rhombohedral La2Rh3Ge [R-3m], (0001) biaxial strain, ε∥ = -4.5%, ε⊥ = 0 by HSEsol -> theoretical band gap 0.0 eV
rhombohedral InGaAl2O6 [R-3], ε_[0001] = +1%, uniaxial by r2SCAN+D3(BJ) -> volume 10 Å³ per atom
cubic Ba2AlTaO6 [Fm-3m] by vdW-DF-cx -> volume 13 Å³ per atom
tetragonal CoPt8 [I4/mmm], P = 15 GPa by PBEsol+SOC -> net moment 0.4 μB per atom
D019 WCo3 [P63/mmc], -3% uniaxial strain along [0001] by PET-OMat-S (machine-learned potential) -> lowest optical phonon at the zone centre (negative if imaginary) 107.5 cm⁻¹
tetragonal Y3Ru2Ga [P4/mmm] by PET-OMat-S (machine-learned potential) (remark: without LO-TO splitting) -> top optical phonon 199 cm⁻¹
orthorhombic YPb2 [Cmcm], +0.75% isotropic strain within the (100) plane by DFT (r2SCAN) (remark: without LO-TO splitting) -> top optical phonon 148 cm⁻¹
rhombohedral MgSe2 [R-3m], +2.4% isotropic strain within the (0001) plane by hybrid DFT (HSE06) -> lowest optical phonon at the zone centre (negative if imaginary) 93.20 cm⁻¹